## GaSe₅SrTa in C2/c
TM results
formation energy: -0.93 eV per atom

## monoclinic MnO₆V₂
DFT (PBEsol) results
formation energy: -2.20 eV per atom
lab value: formation enthalpy = -477.9 kcal/mol (298 K, calorimetry)

## CaPd₂Ti in P4/mmm
MS-PBEl results
remark: doubtful: it includes the strain energy of another functional's geometry
formation energy: -0.60 eV per atom

## BaNOY in P4/mmm
RPA@r2SCAN results
formation energy: -1.97 eV per atom

## I₄PbTl₂ in C2/m
N12 results
formation energy: -0.62 eV per atom

## Cd₇Se₄Te₃ in R3m
DFT (PBEsol) results
formation energy: -0.37 eV per atom

## B₂Co in Pmmn
DFT (PBEsol) results
formation energy: -0.17 eV per atom

## BaCaNiO₆Sb in F4̄3m
TM results
formation energy: -2.02 eV per atom

## CdK₂O₂ in I4/mmm
hybrid DFT (HSE06) results
formation energy: -1.08 eV per atom

## K₃RbS₂ in P4̄m2
DFT (PBEsol) results
formation energy: -1.07 eV per atom

## Cd₂MgS₂Se₂Zn in Pm
AM05 results
remark: doubtful: it includes the strain energy of another functional's geometry
formation energy: -0.77 eV per atom

## CGaHfNb in P3̄m1
DFT (r2SCAN) results
formation energy: -0.75 eV per atom

## Ge₂MgO₆Zn in C2/c
vdW-DF-cx results
remark: doubtful: it includes the strain energy of another functional's geometry
formation energy: -1.92 eV per atom

## Li2RbPS4 in I-42m
PET-OMat-S (machine-learned potential) results
formation energy: -0.97 eV per atom

## Mg₂Se₅Zn₃ in I4/mmm
DFT (r2SCAN) results
formation energy: -0.89 eV per atom

## BrCl₂Cs₃H₃Rb₃ in Cm
DFT (PBEsol) results
formation energy: -1.06 eV per atom